First-principles data

When Zr (P63/mmc) is measured, the band gap is 0 eV (hexagonal, a metal, no gap).
Task: estimate the PBEsol result for α-Zr (space group P6_3/mmc, hexagonal).
Answer: calculated energy gap 0.00 eV

Task: estimate the G0W0 with spin-orbit coupling result for Bi7GaSb8O32 (space group C2, monoclinic).
Answer: calculated energy gap 4.28 eV

Task: estimate the r²SCAN result for CdV2O6 (space group Pnma).
Answer: calculated energy gap 2.60 eV

Task: estimate the r²SCAN+U+rVV10 result for CaCrO3 (space group Pnma).
Answer: calculated energy gap 0.64 eV